Simulation summary

| Crystal | Symmetry | Case | Functional | Remark | Axial ⁹¹Zr hyperfine coupling b (A∥ = a + 2b) [MHz] |
|---|---|---|---|---|---|
| monoclinic ZrO2 | P21/c | Ti on Zr's site next to a vacancy of O, charge 0, spin 1, on the O site with 3 Zr at a mean 2.09 Å, about C1 symmetry, nucleus: Zr with 6 O at 2.03 to 2.26 Å, 3.39 Å from the atom with the most spin | r2SCAN on HSE06 geometries | hardly checked against measurements for such a metal; the isotropic part lacks core polarization; in a test radical the isotropic part was over 25% off the all-electron value | -4.53 |